ScGeSb3Te7 (space group P3m1, no. 156), Br-for-Te substitution (site 6 of 7), sublattice concentration 1/28; r2SCAN+rVV10; a: 4.243 Å; c: 24.01 Å; average distance from the dopant site to its 6 nearest neighbors: 3.196 Å; volume change per atom: -0.001 %
CdAs2 (space group I4122, no. 98), Br-for-As substitution, sublattice concentration 1/16; hybrid DFT (HSE06) (remark: doubtful: it includes the strain energy of another functional's geometry); substitution energy E_sub: 1.3 eV
Mn2CoZn (space group F-43m, no. 216), (1 1 0) slab, 6.0 Å thick film; DFT (PBEsol) (remark: doubtful); DOS within ~0.2 eV of EF: 1.257 states/eV per atom; DOS spin polarization near EF: -3.28 %; largest local magnetic moment (spin contribution): 3.432 μB
Ag2Zn2TeO6 (space group C2/m); r2SCAN+D3(BJ); calculated electronic band gap: 1.1 eV
MgAg2SnSe4 (space group I-42m, no. 121), As-for-Se substitution, 25% As substitution; hybrid DFT (HSE06); calculated widest DOS gap near the Fermi level EF: 0.310 eV; calculated E_gap (HOMO-LUMO): 0.000 eV
1T-NbS2, Ge-for-S substitution, sublattice concentration 1/18; HISS; DOS within ~0.4 eV of EF: 0.409 states/eV per atom
ZnCdHg4S2Se4 (space group Cm, no. 8); LC-ωPBE (remark: doubtful: it includes the strain energy of another functional's geometry); ΔH_mix relative to CdHg2SSe2 (Cmc21) and ZnHg2SSe2 (Cmc21): 4.294 meV atom⁻¹
Sr2Na4Se3S (space group Cm); SevenNet-0 (machine-learned potential); ΔHf: -1.5 eV atom⁻¹
RuIr3 (space group P-6m2, no. 187), Pt-for-Ir substitution (next to 12 Ir), sublattice concentration 1/27; r2SCAN+SOC; DOS within ~0.4 eV of EF: 1.010 states/eV per atom
Fe5Al2 (space group R-3m), neutral Fe vacancy (site 2 of 3), 28-atom cell; hybrid DFT (HSE06); DOS within ~0.4 eV of EF: 0.294 states/eV per atom; DOS spin polarization near EF: -27.65 %; total magnetic moment per cell: 51.98 μB; largest local magnetic moment (spin contribution): 3.090 μB
CdHg2ZnS4 (space group P3m1, no. 156), Bi-for-Cd substitution, sublattice concentration 1/4; hybrid DFT (HSE06); calculated widest DOS gap near the Fermi level EF: 1.075 eV; calculated E_gap (HOMO-LUMO): 0.000 eV
MgPbSn4Se6 (space group P2/m, no. 10), neutral vacancy on the Se sublattice (site 2 of 4), 24-site supercell, all Δμ = 0 relative to the elemental phases; rSCAN (remark: doubtful: it includes the strain energy of another functional's geometry); ΔEf: 2.2 eV